Calculated properties

compound	system	functional	remark	reaction energy from separated reactants to product [eV]
GaN(10-10), with one NH2 on each top Ga and one H on each top N	etch step *NH + HCl(g) → Cl (on 1 Ga) + *NH-H (HCl splitting its H-Cl bond), 0.99 nm² cell	HSE06-D3(BJ)//r²SCAN+rVV10	not checked against measurements	0.86